Calculated properties

[LDA] Co1 Ni2 Si6 (space group Immm, no. 71), (100)-oriented surface, 7.6 Å thin film (remark: doubtful): electronic DOS in a window of about ±0.2 eV centered on the Fermi energy = 0.250 states/eV per atom
[LDA] zirconium(IV) silicate (space group Imm2, no. 44), Sb replacing Zr, (110) biaxial strain ε∥ = -1.5% (ordered-cell indexing), 12.5% Sb: net μ_spin per cell = 1 Bohr magnetons, maximum atom-resolved spin moment = 0.442 Bohr magnetons
[HSE06] ordered Hf₀.₅Zr₀.₅SiO₄ (space group Cm, no. 8): calculated largest gap near EF = 5.863 eV, calculated HOMO-LUMO gap = 5.863 eV
[PBE] AlB2-type yttrium diboride, ε_biaxial = -1%, strain plane (0001): a = 3.263 angstrom, unit-cell parameter c = 3.874 angstrom [experimental value: unstrained YB2 (hexagonal, P6/mmm): a = 3.298, c = 3.843 Å]
[PBE+D3(BJ)] Sb2S3 (space group Pnma): E_form = -0.38 eV per atom [experimental value: formation enthalpy = -35.7 kcal/mol, or -0.31 eV/atom (291 K)]
[PBE] ordered In₀.₅Ga₀.₂₅Al₀.₂₅P (space group Cm, no. 8), (010)-oriented surface, 4.0 Å thin film: E_vac − E_VBM = 5.59 eV
[r²SCAN] B1 P1 Ta2 (space group R3̄m, no. 166), (112̄0)-oriented surface, 8.3 Å thin film: work function Φ = 4.39 eV
[PBE] ordered In₀.₅Ga₀.₅Sb (space group P3m1, no. 156), (112̄0)-oriented surface, 4.5 Å thin film: E_vac − E_CBM = 3.73 eV